Relaxed structures from a DFT study of these cases:
- C on Si's site with added H near the interface of nitrided SiO2 on 4H-SiC(11-20)
- C on Si's site near the interface of nitrided SiO2 on 4H-SiC(11-20)

They can include metastable forms and reference structures, such as a clean host or a free molecule. Learned potentials proposed many of the starting structures, and made any amorphous part.

A periodic cell (C69H5N12O60Si106, charge +1), relaxed in r2SCAN:
252
Lattice="10.6618 0 0 0 10.0772 0 0.2082 1.0451 27.3764" pbc="T T T"
Si 2.652 0.158 0.593
C 2.742 2.117 0.563
Si 0.967 2.863 0.628
Si 8.031 0.386 0.721
Si 9.971 5.368 0.66
Si 6.215 7.802 0.706
C 6.318 9.675 0.705
Si 6.284 2.839 0.778
N 0.895 4.626 0.847
Si 4.607 5.273 0.773
Si 0.955 7.827 0.754
N 7.867 2.134 0.909
N 6.23 4.591 0.899
N 4.645 7.023 0.91
N 10.029 7.121 0.873
N 1.023 9.59 0.852
C 0.059 2.111 2.131
C 8.954 4.648 2.111
C 3.634 9.646 2.132
Si 0.091 0.222 2.165
Si 5.391 0.251 2.198
C 5.364 2.134 2.248
Si 3.599 2.731 2.198
Si 8.929 2.759 2.167
C 3.603 4.628 2.221
Si 1.84 5.257 2.192
Si 7.186 5.27 2.191
C 1.897 7.137 2.208
C 7.227 7.158 2.154
Si 3.667 7.74 2.203
Si 9.003 7.781 2.15
C 8.978 9.683 2.158
Si 2.734 0.205 3.709
Si 8.08 0.23 3.731
C 2.712 2.105 3.731
C 8.076 2.126 3.747
Si 0.936 2.734 3.715
C 0.957 4.627 3.744
Si 9.841 5.255 3.703
C 9.859 7.159 3.706
Si 0.99 7.773 3.736
Si 6.322 7.787 3.732
C 0.954 9.666 3.743
C 6.299 9.678 3.738
Si 6.289 2.756 3.76
C 6.308 4.65 3.762
Si 4.518 5.262 3.757
C 4.551 7.163 3.766
Si 8.982 7.776 5.219
Si 0.07 0.218 5.278
Si 5.403 0.241 5.271
C 0.062 2.108 5.271
C 5.401 2.138 5.3
Si 3.615 2.743 5.276
Si 8.949 2.72 5.28
C 3.635 4.632 5.296
C 8.949 4.604 5.252
Si 1.857 5.25 5.275
Si 7.187 5.272 5.289
C 1.908 7.151 5.267
C 7.207 7.169 5.295
Si 3.674 7.789 5.287
C 3.626 9.678 5.274
C 8.956 9.661 5.292
C 9.968 7.076 6.617
C 2.724 2.121 6.824
C 8.062 2.09 6.847
Si 0.947 2.721 6.811
Si 6.287 2.761 6.838
C 0.968 4.604 6.816
Si 9.868 5.222 6.758
Si 4.517 5.278 6.834
Si 1.01 7.779 6.769
Si 6.343 7.83 6.838
C 0.94 9.664 6.834
C 6.269 9.695 6.827
Si 2.724 10.311 6.817
Si 8.046 10.254 6.838
C 6.307 4.677 6.853
C 4.559 7.176 6.863
H 9.461 7.428 7.512
C 8.956 4.654 8.326
Si 1.823 5.279 8.349
C 1.826 7.178 8.347
C 10.689 2.092 8.358
C 5.374 2.152 8.363
Si 3.594 2.77 8.365
Si 8.937 2.753 8.36
C 3.604 4.659 8.364
Si 7.217 5.321 8.384
C 7.365 7.303 8.44
Si 3.615 7.81 8.367
C 8.892 9.478 8.444
C 3.601 9.698 8.372
Si 5.373 10.338 8.359
Si 10.703 10.257 8.391
C 8.691 7.988 8.79
C 9.656 7.304 9.762
C 8.036 2.149 9.905
C 2.689 2.163 9.914
Si 0.899 2.768 9.9
Si 6.252 2.788 9.893
C 0.897 4.685 9.884
C 6.277 4.688 9.898
Si 4.49 5.295 9.896
Si 9.767 5.32 9.863
C 4.507 7.194 9.903
Si 0.902 7.839 9.851
C 0.934 9.705 9.939
C 6.248 9.721 9.908
Si 2.709 10.342 9.915
Si 6.261 7.851 9.95
Si 8.012 10.34 9.958
C 5.363 2.184 11.428
C 10.684 2.155 11.445
C 3.596 4.687 11.431
C 8.901 4.68 11.431
Si 1.803 5.29 11.42
C 1.789 7.198 11.384
Si 3.596 7.825 11.445
Si 5.366 10.361 11.439
Si 3.568 2.795 11.462
Si 8.905 2.775 11.467
Si 7.125 5.313 11.457
C 7.141 7.213 11.453
Si 8.9 7.854 11.466
C 3.585 9.722 11.464
C 8.913 9.729 11.473
Si 10.7 10.338 11.493
C 9.861 7.197 12.937
C 2.646 2.172 13.043
C 7.998 2.164 13.046
Si 0.871 2.748 13.018
Si 6.226 2.804 12.993
C 0.908 4.652 12.969
C 6.24 4.692 13.024
Si 4.453 5.317 13.003
Si 9.822 5.306 12.953
C 4.513 7.202 13.014
Si 0.969 7.818 12.966
Si 6.279 7.83 13.009
C 6.267 9.725 12.969
Si 8.042 10.338 13.045
Si 2.682 10.365 13.019
C 0.927 9.703 13.083
N 1.982 7.131 14.224
N 10.553 2.03 14.327
N 5.2 2.171 14.262
N 3.466 4.652 14.311
N 7.295 7.167 14.294
Si 1.858 5.395 14.409
Si 8.908 7.848 14.447
N 8.99 9.607 14.363
Si 5.322 10.488 14.396
Si 8.973 2.799 14.548
Si 3.619 2.901 14.483
C 8.979 4.701 14.54
Si 7.218 5.404 14.481
Si 3.555 7.848 14.488
C 3.624 9.715 14.495
Si 10.583 10.355 14.583
H 3.112 10.068 15.401
O 6.338 10.147 15.59
O 0.9 5.174 15.725
O 9.644 7.136 15.729
H 8.388 2.305 15.812
O 6.444 4.935 15.814
Si 9.963 5.523 15.92
O 4.157 7.322 15.895
O 3.122 2.539 16.003
O 0.437 9.912 16.084
O 4.138 4.69 17.126
Si 5.72 5.056 17.242
Si 6.374 10.023 17.177
Si 3.316 3.333 17.43
O 9.512 5.077 17.403
Si 4.611 7.6 17.425
O 5.102 9.128 17.6
O 7.747 9.328 17.593
Si 0.522 9.982 17.727
O 6.39 1.417 17.789
O 5.821 6.578 17.759
O 0.373 1.455 18.119
O 1.878 3.591 18.085
O 6.39 4.005 18.259
O 1.946 9.449 18.275
O 3.392 7.333 18.444
O 4.203 2.515 18.52
O 10.062 9.147 18.559
Si 5.812 2.572 18.734
Si 0.921 2.67 19.017
Si 9.851 5.032 18.988
Si 8.511 9.283 19.014
O 0.416 6.05 19.305
Si 2.733 8.506 19.342
O 10.292 3.543 19.433
O 7.878 8.028 19.806
O 8.595 5.498 19.905
O 8.256 10.599 19.932
O 3.954 9.283 20.055
O 6.296 2.335 20.238
O 1.789 2.162 20.275
O 1.774 7.908 20.5
Si 0.651 6.783 20.738
Si 8.422 6.867 20.778
Si 7.202 1.203 20.966
O 9.894 7.399 21.234
O 6.145 10.139 21.449
Si 4.562 9.766 21.468
Si 2.346 1.826 21.74
O 3.739 1.028 21.81
O 1.035 5.694 21.88
O 7.461 6.621 22.041
O 8.057 1.946 22.126
O 1.178 0.961 22.468
O 4.309 8.579 22.537
O 2.657 3.154 22.62
O 9.697 4.09 22.638
O 7.015 4.206 22.942
Si 8.337 3.262 23.039
Si 0.191 5.137 23.151
Si 6.843 5.782 23.296
O 5.307 6.293 23.558
Si 4.954 7.873 23.835
O 10.181 6.347 23.956
O 6.409 8.521 24.051
Si 1.034 10.832 24.064
Si 2.326 3.382 24.186
O 1.221 4.541 24.237
O 10.149 10.697 24.441
O 1.933 9.582 24.517
O 8.601 2.773 24.571
O 7.693 5.971 24.674
O 1.655 2.052 24.817
O 8.903 8.243 25.048
O 7.574 10.51 25.026
O 3.614 3.729 25.085
Si 9.107 6.642 25.103
O 4.032 8.214 25.136
Si 8.911 1.318 25.192
Si 7.448 8.919 25.192
Si 2.873 9.164 25.758
Si 4.06 3.979 26.611
O 9.555 6.098 26.566
O 6.926 8.381 26.623
O 3.414 10.48 26.615
O 9.191 1.303 26.782
O 5.612 3.458 26.831
H 0.427 3.595 26.775
O 4.13 5.606 26.845
O 1.914 8.355 26.785
H 5.987 11.066 27.19

A periodic cell (C69H5N12O60Si106, charge +1), relaxed in r2SCAN:
252
Lattice="10.6618 0 0 0 10.0772 0 0.2082 1.0451 27.3764" pbc="T T T"
Si 2.632 0.172 0.598
C 2.723 2.133 0.565
Si 0.948 2.885 0.635
Si 8.018 0.401 0.728
Si 9.948 5.391 0.69
Si 6.199 7.817 0.714
C 6.304 9.691 0.709
Si 6.267 2.856 0.781
Si 4.587 5.288 0.779
Si 0.934 7.846 0.789
N 7.852 2.153 0.918
N 0.873 4.647 0.863
N 6.211 4.608 0.905
N 4.625 7.039 0.924
N 10.011 7.137 0.946
N 1.003 9.607 0.866
C 0.04 2.131 2.139
C 8.933 4.672 2.139
C 3.616 9.661 2.136
Si 0.074 0.242 2.177
Si 5.373 0.266 2.2
C 5.346 2.148 2.249
Si 3.58 2.746 2.2
Si 8.912 2.779 2.177
C 3.581 4.643 2.226
Si 1.819 5.276 2.207
Si 7.163 5.286 2.201
C 1.871 7.157 2.244
C 7.202 7.173 2.168
Si 3.642 7.756 2.217
Si 8.976 7.803 2.215
C 8.962 9.701 2.172
Si 2.719 0.22 3.713
Si 8.068 0.245 3.738
C 2.693 2.12 3.732
Si 0.918 2.753 3.722
Si 9.826 5.288 3.733
Si 6.288 7.802 3.732
C 6.284 9.692 3.736
C 8.063 2.151 3.756
Si 6.268 2.765 3.762
C 0.935 4.647 3.757
C 6.281 4.659 3.765
Si 4.489 5.275 3.763
C 4.506 7.176 3.783
C 9.833 7.188 3.816
Si 0.958 7.801 3.777
C 0.938 9.691 3.754
Si 0.058 0.241 5.288
Si 5.392 0.235 5.275
C 0.047 2.136 5.282
C 5.377 2.134 5.293
Si 3.596 2.752 5.274
Si 8.938 2.768 5.283
C 3.602 4.647 5.299
C 8.939 4.661 5.279
Si 1.824 5.278 5.287
Si 7.16 5.282 5.284
C 1.816 7.175 5.332
C 7.171 7.173 5.269
Si 3.626 7.799 5.315
Si 8.919 7.799 5.346
C 3.613 9.684 5.274
C 8.944 9.686 5.299
Si 8.041 0.3 6.794
C 2.713 2.132 6.821
C 8.036 2.168 6.813
Si 0.943 2.763 6.813
Si 6.262 2.768 6.82
C 0.94 4.656 6.826
C 6.274 4.66 6.83
Si 9.819 5.22 6.834
Si 4.499 5.28 6.83
Si 6.351 7.798 6.814
C 0.933 9.682 6.839
C 6.293 9.684 6.822
Si 2.721 10.313 6.815
C 4.556 7.176 6.854
Si 0.925 7.795 6.88
C 9.719 7.165 7.03
C 7.417 7.161 8.345
C 8.955 7.295 8.349
Si 5.393 10.321 8.348
C 5.382 2.139 8.354
C 0.07 2.163 8.358
Si 8.935 2.724 8.367
Si 3.602 2.755 8.363
C 3.608 4.645 8.36
C 8.939 4.581 8.356
Si 7.186 5.223 8.359
Si 1.839 5.276 8.358
C 1.869 7.168 8.351
Si 3.643 7.806 8.363
H 8.938 8.848 8.363
C 3.615 9.691 8.357
C 8.944 9.939 8.356
Si 0.085 10.373 8.37
C 9.723 7.159 9.673
Si 0.932 7.792 9.828
C 2.71 2.134 9.911
C 8.032 2.166 9.924
Si 0.937 2.76 9.905
Si 6.258 2.769 9.892
C 0.938 4.653 9.892
C 6.274 4.66 9.892
Si 9.814 5.214 9.879
Si 4.502 5.284 9.889
C 4.561 7.18 9.875
Si 6.357 7.799 9.878
C 0.935 9.68 9.907
C 6.295 9.685 9.867
Si 2.723 10.312 9.905
Si 8.043 10.377 9.919
C 5.381 2.146 11.416
C 10.703 2.13 11.433
C 8.925 4.647 11.436
C 3.62 4.662 11.423
Si 1.833 5.271 11.423
Si 7.148 5.283 11.439
C 1.828 7.177 11.365
C 7.175 7.176 11.415
Si 3.639 7.8 11.421
Si 8.934 7.797 11.352
C 3.613 9.693 11.443
C 8.94 9.688 11.413
Si 5.399 10.317 11.407
Si 3.591 2.765 11.455
Si 8.921 2.751 11.467
Si 10.718 10.308 11.468
Si 9.85 5.286 12.943
C 9.889 7.172 12.872
Si 0.997 7.792 12.938
C 6.294 9.692 12.942
C 2.669 2.145 13.032
C 8.023 2.124 13.034
Si 0.893 2.719 13.008
Si 6.251 2.767 12.978
C 0.933 4.625 12.962
C 6.267 4.659 13.007
Si 4.481 5.289 12.991
C 4.546 7.172 12.995
Si 6.313 7.8 12.972
Si 2.708 10.337 12.999
Si 8.072 10.294 13.001
C 0.953 9.677 13.061
N 5.225 2.14 14.25
N 2.009 7.104 14.201
N 10.577 2.002 14.315
N 3.493 4.625 14.298
N 7.329 7.136 14.253
N 9.018 9.574 14.321
Si 1.884 5.37 14.399
Si 8.942 7.817 14.386
Si 5.351 10.454 14.373
Si 8.997 2.767 14.536
Si 3.644 2.873 14.472
C 9.004 4.673 14.528
Si 7.244 5.378 14.461
Si 3.582 7.821 14.467
C 3.651 9.686 14.473
Si 10.605 10.325 14.562
H 3.141 10.04 15.38
O 6.362 10.111 15.571
O 0.926 5.15 15.715
O 9.682 7.116 15.674
H 8.413 2.278 15.802
O 6.458 4.927 15.794
Si 9.989 5.506 15.902
O 4.169 7.305 15.886
O 3.142 2.518 15.992
O 0.444 9.889 16.071
O 4.151 4.674 17.11
Si 5.733 5.043 17.221
Si 6.388 10.008 17.16
Si 3.329 3.317 17.416
O 9.531 5.093 17.392
Si 4.624 7.587 17.415
O 5.116 9.115 17.59
O 7.762 9.324 17.591
O 5.833 6.563 17.745
Si 0.53 9.966 17.715
O 6.397 1.407 17.761
O 0.386 1.441 18.105
O 1.891 3.574 18.073
O 6.405 3.991 18.236
O 1.954 9.432 18.265
O 3.409 7.324 18.442
O 4.215 2.503 18.509
O 10.072 9.139 18.558
Si 5.825 2.56 18.712
Si 0.926 2.66 19.003
Si 9.86 5.029 18.98
Si 8.521 9.277 19.013
O 0.429 6.037 19.314
Si 2.743 8.496 19.337
O 10.294 3.534 19.409
O 7.882 8.022 19.801
O 8.604 5.493 19.899
O 8.265 10.589 19.939
O 3.957 9.282 20.054
O 6.307 2.326 20.218
O 1.781 2.157 20.274
O 1.783 7.9 20.497
Si 0.656 6.779 20.742
Si 8.426 6.861 20.773
Si 7.205 1.201 20.964
O 9.896 7.395 21.232
Si 4.559 9.771 21.468
O 6.143 10.143 21.453
Si 2.339 1.825 21.74
O 3.735 1.034 21.806
O 1.034 5.703 21.899
O 7.462 6.623 22.039
O 8.05 1.958 22.125
O 1.176 0.956 22.474
O 4.297 8.592 22.546
O 2.643 3.154 22.621
O 9.68 4.111 22.646
O 7 4.216 22.949
Si 8.323 3.273 23.041
Si 0.18 5.148 23.164
Si 6.836 5.794 23.298
O 5.301 6.308 23.563
Si 4.936 7.884 23.845
O 10.181 6.358 23.982
O 6.388 8.537 24.067
Si 1.021 10.834 24.07
Si 2.315 3.382 24.188
O 1.203 4.534 24.247
O 10.133 10.716 24.443
O 1.898 9.574 24.538
O 8.584 2.787 24.574
O 7.687 5.984 24.677
O 1.654 2.048 24.822
O 7.559 10.525 25.04
O 3.601 3.741 25.087
Si 9.096 6.66 25.117
O 4.006 8.217 25.146
O 8.888 8.26 25.056
Si 8.896 1.334 25.198
Si 7.432 8.934 25.203
Si 2.845 9.164 25.776
Si 4.044 3.994 26.613
O 9.533 6.137 26.593
O 6.91 8.393 26.633
O 3.39 10.485 26.625
O 9.178 1.321 26.79
O 5.596 3.475 26.834
H 0.406 3.62 26.782
O 1.888 8.366 26.818
O 4.112 5.622 26.851
H 5.976 11.08 27.191

A periodic cell (C69H5N12O60Si106, charge +3), relaxed in r2SCAN:
252
Lattice="10.6618 0 0 0 10.0772 0 0.2082 1.0451 27.3764" pbc="T T T"
Si 2.635 0.18 0.571
C 2.724 2.14 0.557
Si 0.945 2.886 0.617
Si 8.023 0.41 0.713
Si 9.935 5.403 0.672
Si 6.2 7.826 0.697
C 6.305 9.7 0.702
Si 6.265 2.864 0.767
Si 4.578 5.304 0.758
Si 0.935 7.852 0.765
N 7.846 2.161 0.93
N 0.859 4.648 0.87
N 6.199 4.614 0.916
N 4.626 7.048 0.919
N 10.012 7.145 0.947
N 1.009 9.612 0.866
C 0.04 2.136 2.137
C 8.933 4.679 2.145
C 3.616 9.667 2.13
Si 0.076 0.251 2.165
Si 5.379 0.271 2.191
Si 3.576 2.754 2.182
Si 8.907 2.793 2.178
C 3.579 4.648 2.222
Si 1.81 5.288 2.197
Si 7.159 5.301 2.197
C 1.868 7.163 2.235
C 7.199 7.181 2.167
Si 3.647 7.765 2.201
Si 8.976 7.812 2.208
C 8.96 9.711 2.17
C 5.348 2.153 2.252
Si 2.726 0.227 3.701
Si 8.073 0.263 3.732
C 2.696 2.121 3.725
Si 0.917 2.762 3.714
Si 9.814 5.296 3.74
Si 6.302 7.804 3.736
C 0.941 9.694 3.747
C 6.291 9.693 3.731
C 8.068 2.167 3.771
Si 6.269 2.776 3.762
C 0.928 4.648 3.758
C 6.281 4.665 3.773
Si 4.485 5.284 3.754
C 4.51 7.18 3.774
C 9.822 7.191 3.815
Si 0.95 7.806 3.757
Si 5.403 0.236 5.268
Si 0.073 0.254 5.279
C 0.056 2.142 5.282
C 5.379 2.122 5.29
Si 3.599 2.757 5.267
Si 8.946 2.769 5.311
C 3.592 4.64 5.289
C 8.946 4.681 5.316
Si 1.814 5.277 5.286
Si 7.16 5.285 5.299
C 1.812 7.173 5.297
C 7.176 7.178 5.3
Si 3.603 7.801 5.285
Si 8.94 7.835 5.348
C 3.62 9.688 5.266
C 8.958 9.7 5.277
C 2.717 2.144 6.822
Si 6.273 2.732 6.822
Si 0.943 2.773 6.816
C 6.257 4.61 6.815
C 0.929 4.667 6.839
Si 4.487 5.266 6.816
C 4.466 7.162 6.812
Si 1.001 7.834 6.842
Si 6.22 7.785 6.794
C 0.976 9.704 6.825
C 6.291 9.668 6.819
Si 2.746 10.333 6.811
Si 8.083 10.256 6.821
C 8.059 2.09 6.851
Si 9.82 5.318 6.878
C 9.804 7.295 7.037
C 6.931 7.079 8.343
H 7.961 7.425 8.349
Si 5.397 10.31 8.35
C 5.379 2.119 8.354
C 10.707 2.132 8.359
Si 3.614 2.764 8.365
Si 8.934 2.753 8.37
C 3.607 4.646 8.36
C 8.902 4.649 8.357
Si 7.105 5.229 8.36
Si 1.844 5.286 8.361
C 1.861 7.181 8.354
Si 3.626 7.798 8.366
C 9.448 7.98 8.357
C 9.046 9.47 8.357
C 3.623 9.688 8.359
Si 0.125 10.326 8.374
C 9.809 7.294 9.673
Si 9.815 5.311 9.842
C 2.715 2.145 9.908
C 8.057 2.088 9.887
Si 6.271 2.732 9.893
Si 0.937 2.769 9.909
C 6.259 4.611 9.905
C 0.927 4.665 9.881
Si 4.492 5.269 9.905
C 4.475 7.167 9.92
Si 1.009 7.833 9.874
Si 6.23 7.785 9.899
C 0.978 9.703 9.925
C 6.295 9.668 9.869
Si 2.749 10.332 9.916
Si 8.087 10.255 9.897
C 5.383 2.133 11.418
C 10.714 2.137 11.436
Si 8.93 2.751 11.445
C 3.607 4.653 11.43
C 8.934 4.665 11.405
Si 1.823 5.27 11.432
Si 7.149 5.284 11.428
C 1.824 7.176 11.405
C 7.182 7.179 11.383
Si 8.959 7.834 11.361
C 8.958 9.7 11.439
Si 5.414 10.317 11.417
Si 3.596 2.767 11.467
Si 3.62 7.801 11.457
C 3.621 9.696 11.455
Si 10.736 10.322 11.487
Si 9.837 5.292 12.946
C 9.883 7.176 12.881
C 6.304 9.691 12.945
C 2.674 2.148 13.036
C 8.03 2.138 13.024
Si 0.894 2.731 13.025
Si 6.253 2.778 12.981
C 0.932 4.629 12.968
C 6.267 4.664 12.999
Si 4.481 5.297 13
C 4.549 7.176 13.006
Si 0.991 7.802 12.971
Si 6.328 7.8 12.968
Si 2.719 10.343 13.018
Si 8.077 10.311 13.013
C 0.956 9.685 13.074
N 5.227 2.142 14.243
N 2.015 7.111 14.214
N 7.331 7.138 14.249
N 10.573 2.011 14.315
N 3.482 4.626 14.294
N 9.024 9.582 14.322
Si 1.876 5.382 14.421
Si 8.938 7.824 14.409
Si 5.364 10.454 14.387
Si 8.994 2.781 14.545
Si 3.65 2.874 14.497
C 9 4.681 14.528
Si 7.238 5.381 14.471
Si 3.593 7.826 14.494
C 3.659 9.691 14.486
Si 10.611 10.337 14.589
H 3.161 10.046 15.4
O 6.385 10.119 15.57
O 0.915 5.153 15.72
O 9.681 7.122 15.684
H 8.4 2.275 15.798
O 6.442 4.925 15.787
Si 9.978 5.511 15.924
O 4.182 7.295 15.893
O 3.146 2.515 16.001
O 0.454 9.888 16.076
O 4.152 4.67 17.099
Si 5.734 5.04 17.232
Si 6.401 10.011 17.169
Si 3.33 3.318 17.438
O 9.513 5.087 17.399
Si 4.634 7.586 17.431
O 5.124 9.116 17.573
O 7.776 9.326 17.589
O 5.845 6.561 17.745
Si 0.538 9.964 17.732
O 6.396 1.413 17.755
O 0.385 1.443 18.092
O 1.885 3.575 18.068
O 6.413 3.988 18.233
O 1.967 9.432 18.262
O 3.413 7.321 18.441
O 4.22 2.507 18.522
O 10.08 9.131 18.56
Si 5.833 2.558 18.723
Si 0.921 2.658 19.002
Si 9.85 5.024 18.994
Si 8.528 9.273 19.02
O 0.419 6.034 19.312
Si 2.747 8.493 19.342
O 10.286 3.527 19.407
O 7.881 8.016 19.796
O 8.593 5.487 19.907
O 8.271 10.586 19.94
O 3.969 9.274 20.049
O 6.32 2.323 20.223
O 1.784 2.148 20.261
O 1.78 7.899 20.493
Si 0.654 6.778 20.741
Si 8.422 6.86 20.777
Si 7.213 1.194 20.97
O 9.893 7.39 21.235
Si 4.564 9.768 21.465
O 6.149 10.138 21.456
Si 2.342 1.821 21.727
O 3.736 1.029 21.8
O 1.037 5.701 21.896
O 7.458 6.627 22.044
O 8.057 1.947 22.135
O 1.173 0.959 22.465
O 4.295 8.593 22.547
O 2.643 3.153 22.606
O 9.681 4.109 22.644
O 6.999 4.21 22.949
Si 8.325 3.272 23.035
Si 0.184 5.143 23.157
Si 6.833 5.787 23.292
O 5.301 6.304 23.57
Si 4.94 7.881 23.836
O 10.19 6.351 23.988
O 6.389 8.541 24.069
Si 1.024 10.835 24.056
Si 2.314 3.377 24.168
O 1.203 4.527 24.247
O 1.897 9.571 24.528
O 10.14 10.712 24.451
O 8.586 2.791 24.577
O 7.681 5.982 24.678
O 1.666 2.042 24.819
O 3.602 3.74 25.074
Si 9.091 6.655 25.099
O 8.895 8.258 25.06
O 7.565 10.525 25.068
Si 8.903 1.339 25.189
O 4.015 8.212 25.15
Si 7.439 8.932 25.193
Si 2.85 9.16 25.751
Si 4.043 4.002 26.586
O 9.516 6.136 26.594
O 6.922 8.388 26.635
O 3.393 10.48 26.62
O 9.193 1.344 26.791
O 5.593 3.483 26.833
H 0.399 3.621 26.769
O 4.102 5.628 26.845
O 1.894 8.366 26.81
H 5.987 11.087 27.176
